First-principles data

With scalar-relativistic CCSD(T), we obtain for an isolated neutral Ne–Fe atom pair (lowest electronic state found, classical scattering, repulsive part of the potential, vs. center-of-mass energy) (remark: not checked against measurements) a momentum-transfer cross section (at 100 eV) of 2.55 Å², a momentum-transfer cross section (at 300 eV) of 1.39 Å², a momentum-transfer cross section (at 1000 eV) of 0.660 Å² and a momentum-transfer cross section (at 3000 eV) of 0.302 Å².

With scalar-relativistic MP2, we obtain for an isolated neutral Sr–Ag atom pair (lowest electronic state found, classical scattering, repulsive part of the potential, vs. center-of-mass energy) (remark: not checked against measurements) a momentum-transfer cross section (at 100 eV) of 4.82 Å², a momentum-transfer cross section (at 300 eV) of 3.09 Å², a momentum-transfer cross section (at 1000 eV) of 1.77 Å² and a momentum-transfer cross section (at 3000 eV) of 0.928 Å².

With scalar-relativistic ωB97M-V, we obtain for an isolated pair of neutral Si and Nb atoms (lowest electronic state found, classical scattering by the repulsive part of the potential, by centre-of-mass energy) (remark: not checked against measurements) a momentum-transfer cross section (at 100 eV) of 3.79 Å², a momentum-transfer cross section (at 300 eV) of 2.26 Å², a momentum-transfer cross section (at 1000 eV) of 1.09 Å² and a momentum-transfer cross section (at 3000 eV) of 0.519 Å².

Calculations on an isolated neutral Be–Hg atom pair (lowest electronic state found, classical scattering, repulsive part of the potential, vs. center-of-mass energy) with scalar-relativistic Hartree-Fock (remark: not checked against measurements) yield a momentum-transfer cross section (at 100 eV) of 2.64 Å², a momentum-transfer cross section (at 300 eV) of 1.47 Å², a momentum-transfer cross section (at 1000 eV) of 0.672 Å² and a momentum-transfer cross section (at 3000 eV) of 0.295 Å².

With scalar-relativistic CCSD(T), we obtain for an isolated neutral I–Hf atom pair (lowest electronic state found, classical scattering, repulsive part of the potential, vs. center-of-mass energy) (remark: not checked against measurements; less sure, as one determinant describes the pair poorly) a momentum-transfer cross section (at 100 eV) of 5.89 Å², a momentum-transfer cross section (at 300 eV) of 3.72 Å² and a momentum-transfer cross section (at 1000 eV) of 2.09 Å².

Calculations on an isolated neutral Be–Hf atom pair (lowest electronic state found, classical scattering, repulsive part of the potential, vs. center-of-mass energy) with scalar-relativistic ωB97M-V (remark: not checked against measurements) yield a momentum-transfer cross section (at 100 eV) of 2.35 Å², a momentum-transfer cross section (at 300 eV) of 1.31 Å², a momentum-transfer cross section (at 1000 eV) of 0.611 Å² and a momentum-transfer cross section (at 3000 eV) of 0.269 Å².

With scalar-relativistic LDA, we obtain for an isolated neutral Si–Pb atom pair (lowest electronic state found, classical scattering, repulsive part of the potential, vs. center-of-mass energy) (remark: not checked against measurements) a momentum-transfer cross section (at 100 eV) of 4.16 Å², a momentum-transfer cross section (at 300 eV) of 2.59 Å², a momentum-transfer cross section (at 1000 eV) of 1.39 Å² and a momentum-transfer cross section (at 3000 eV) of 0.695 Å².

With scalar-relativistic CCSD(T), we obtain for an isolated pair of neutral Kr and Sr atoms (lowest electronic state found, classical scattering by the repulsive part of the potential, by centre-of-mass energy) (remark: not checked against measurements; less sure, as one determinant describes the pair poorly) a momentum-transfer cross section (at 100 eV) of 5.35 Å², a momentum-transfer cross section (at 300 eV) of 3.09 Å², a momentum-transfer cross section (at 1000 eV) of 1.55 Å² and a momentum-transfer cross section (at 3000 eV) of 0.813 Å².

Calculations on an isolated neutral Li–Ar atom pair (lowest electronic state found, classical scattering, repulsive part of the potential, vs. center-of-mass energy) with scalar-relativistic PBE0 (remark: not checked against measurements) yield a momentum-transfer cross section (at 100 eV) of 1.68 Å², a momentum-transfer cross section (at 300 eV) of 0.737 Å², a momentum-transfer cross section (at 1000 eV) of 0.273 Å² and a momentum-transfer cross section (at 3000 eV) of 0.0870 Å².

Calculations on an isolated neutral Na–Se atom pair (lowest electronic state found, classical scattering, repulsive part of the potential, vs. center-of-mass energy) with scalar-relativistic LDA (remark: not checked against measurements) yield a momentum-transfer cross section (at 100 eV) of 2.92 Å², a momentum-transfer cross section (at 300 eV) of 1.73 Å², a momentum-transfer cross section (at 1000 eV) of 0.854 Å² and a momentum-transfer cross section (at 3000 eV) of 0.388 Å².

With scalar-relativistic MP2, we obtain for an isolated neutral Ni–Br atom pair (lowest electronic state found, classical scattering, repulsive part of the potential, vs. center-of-mass energy) (remark: not checked against measurements) a momentum-transfer cross section (at 100 eV) of 3.60 Å², a momentum-transfer cross section (at 300 eV) of 2.32 Å² and a momentum-transfer cross section (at 1000 eV) of 1.30 Å².

Calculations on an isolated neutral Sn–I atom pair (lowest electronic state found, classical scattering, repulsive part of the potential, vs. center-of-mass energy) with scalar-relativistic MP2 (remark: not checked against measurements) yield a momentum-transfer cross section (at 100 eV) of 5.80 Å² and a momentum-transfer cross section (at 300 eV) of 3.73 Å².

With scalar-relativistic ωB97M-V, we obtain for an isolated neutral S–Pb atom pair (lowest electronic state found, classical scattering, repulsive part of the potential, vs. center-of-mass energy) (remark: not checked against measurements) a momentum-transfer cross section (at 100 eV) of 4.48 Å², a momentum-transfer cross section (at 300 eV) of 2.76 Å², a momentum-transfer cross section (at 1000 eV) of 1.49 Å² and a momentum-transfer cross section (at 3000 eV) of 0.753 Å².

With scalar-relativistic ωB97M-V, we obtain for an isolated neutral Fe–As atom pair (lowest electronic state found, classical scattering, repulsive part of the potential, vs. center-of-mass energy) (remark: not checked against measurements) a momentum-transfer cross section (at 100 eV) of 3.66 Å², a momentum-transfer cross section (at 300 eV) of 2.29 Å², a momentum-transfer cross section (at 1000 eV) of 1.21 Å² and a momentum-transfer cross section (at 3000 eV) of 0.607 Å².

Calculations on an isolated neutral Si–Pt atom pair (lowest electronic state found, classical scattering, repulsive part of the potential, vs. center-of-mass energy) with scalar-relativistic LDA (remark: not checked against measurements) yield a momentum-transfer cross section (at 100 eV) of 3.86 Å², a momentum-transfer cross section (at 300 eV) of 2.46 Å², a momentum-transfer cross section (at 1000 eV) of 1.30 Å² and a momentum-transfer cross section (at 3000 eV) of 0.662 Å².

Calculations on an isolated neutral Kr–Lu atom pair (lowest electronic state found, classical scattering, repulsive part of the potential, vs. center-of-mass energy) with scalar-relativistic CCSD(T) (remark: not checked against measurements; less sure, as one determinant describes the pair poorly) yield a momentum-transfer cross section (at 100 eV) of 5.14 Å², a momentum-transfer cross section (at 300 eV) of 3.18 Å² and a momentum-transfer cross section (at 1000 eV) of 1.75 Å².

Calculations on a single gas-phase pair of neutral K atoms (lowest electronic state found, classical scattering, repulsive part of the potential, vs. center-of-mass energy) with scalar-relativistic CCSD(T) (remark: not checked against measurements) yield a momentum-transfer cross section (at 100 eV) of 3.88 Å², a momentum-transfer cross section (at 300 eV) of 2.09 Å², a momentum-transfer cross section (at 1000 eV) of 0.940 Å² and a momentum-transfer cross section (at 3000 eV) of 0.407 Å².

Calculations on an isolated neutral Ge–Au atom pair (lowest electronic state found, classical scattering, repulsive part of the potential, vs. center-of-mass energy) with scalar-relativistic ωB97M-V (remark: not checked against measurements) yield a momentum-transfer cross section (at 100 eV) of 4.75 Å², a momentum-transfer cross section (at 300 eV) of 3.12 Å², a momentum-transfer cross section (at 1000 eV) of 1.76 Å² and a momentum-transfer cross section (at 3000 eV) of 0.978 Å².

With scalar-relativistic LDA, we obtain for an isolated neutral Zr–Ta atom pair (lowest electronic state found, classical scattering, repulsive part of the potential, vs. center-of-mass energy) (remark: not checked against measurements) a momentum-transfer cross section (at 100 eV) of 4.73 Å², a momentum-transfer cross section (at 300 eV) of 3.17 Å², a momentum-transfer cross section (at 1000 eV) of 1.85 Å² and a momentum-transfer cross section (at 3000 eV) of 1.03 Å².

Calculations on an isolated neutral Ga–Ir atom pair (lowest electronic state found, classical scattering, repulsive part of the potential, vs. center-of-mass energy) with scalar-relativistic Hartree-Fock (remark: not checked against measurements) yield a momentum-transfer cross section (at 100 eV) of 4.63 Å², a momentum-transfer cross section (at 300 eV) of 2.96 Å², a momentum-transfer cross section (at 1000 eV) of 1.67 Å² and a momentum-transfer cross section (at 3000 eV) of 0.944 Å².

With scalar-relativistic LDA, we obtain for an isolated pair of neutral F and Ne atoms (lowest electronic state found, classical scattering by the repulsive part of the potential, by centre-of-mass energy) (remark: not checked against measurements) a momentum-transfer cross section (at 100 eV) of 1.59 Å², a momentum-transfer cross section (at 300 eV) of 0.854 Å², a momentum-transfer cross section (at 1000 eV) of 0.381 Å² and a momentum-transfer cross section (at 3000 eV) of 0.142 Å².

With scalar-relativistic ωB97M-V, we obtain for an isolated neutral K–Mn atom pair (lowest electronic state found, classical scattering, repulsive part of the potential, vs. center-of-mass energy) (remark: not checked against measurements) a momentum-transfer cross section (at 100 eV) of 3.19 Å², a momentum-transfer cross section (at 300 eV) of 1.83 Å², a momentum-transfer cross section (at 1000 eV) of 0.961 Å² and a momentum-transfer cross section (at 3000 eV) of 0.453 Å².

Calculations on an isolated neutral C–Zn atom pair (lowest electronic state found, classical scattering, repulsive part of the potential, vs. center-of-mass energy) with scalar-relativistic LDA (remark: not checked against measurements) yield a momentum-transfer cross section (at 100 eV) of 2.01 Å², a momentum-transfer cross section (at 300 eV) of 1.11 Å², a momentum-transfer cross section (at 1000 eV) of 0.531 Å² and a momentum-transfer cross section (at 3000 eV) of 0.219 Å².

With scalar-relativistic LDA, we obtain for an isolated neutral P–Hf atom pair (lowest electronic state found, classical scattering, repulsive part of the potential, vs. center-of-mass energy) (remark: not checked against measurements) a momentum-transfer cross section (at 100 eV) of 3.91 Å², a momentum-transfer cross section (at 300 eV) of 2.42 Å², a momentum-transfer cross section (at 1000 eV) of 1.26 Å² and a momentum-transfer cross section (at 3000 eV) of 0.649 Å².